First-principles data

* MgCd₂Zn₅Se₈ (space group P3m1): AK13 me* 0.22 m_0
* In3GaSe4 (space group R3m): r2SCAN+D3(BJ)-ATM me* 0.13 m_0
* CdZn4Te5 (space group Imm2): SG4 me* 0.08 m_0
* Mg₃Cd₃Se₅Te (space group P3m1): mBJ me* 0.22 m_0
* Ag₅ScF₈ (space group C2/m): PBEsol me* 0.55 m_0
* BaBi₂Te₄ (space group R3̄m): LDA me* 0.13 m_0
* CdZnGeSe₄ (space group I4̄): r²SCAN me* 0.16 m_0
* Mg₃NBi (space group Pm3̄m): WC me* 0.20 m_0